Calculated properties

## V_N+H near the h-BN/1L-MoS$_2$ interface, 1.8 Å into the h-BN from interface 1
HSE06+D3(BJ) results
remark: one site in one model; a metastable level; includes a wider rearrangement of the stack; its depth differs with its charge; this method missed its lab check
defect level (+2/+1) above the valence band edge of monolayer MoS$_2$: 1.29 eV
defect level (+1/0) above the valence band edge of monolayer MoS$_2$: 0.50 eV